Calculated properties

Calculations on the NPdTi2(11-20) surface [No. 194] (4.4 Å thick) with GGA-PBEsol yield a work function Φ of 3.74 eV.

Calculations on NbFe2Pd9 [P4/mmm] with GGA-PBEsol (remark: not the ground state) yield a density of states N(E) averaged over approximately E_F ± 0.4 eV of 0.881 states/eV per atom, a DOS spin polarization near E_F of -44.34 % and a maximum spin magnetic moment on a single atom of 3.414 μ_B.

Calculations on the (110) surface of Zr4TiN5 [I4/m] (15.1 Å film) with r²SCAN yield a density of states N(E) averaged over approximately E_F ± 0.2 eV of 0.403 states/eV per atom.

Calculations on AsKRb2 [No. 194] with GGA-PBEsol yield a bulk modulus B of 13 GPa.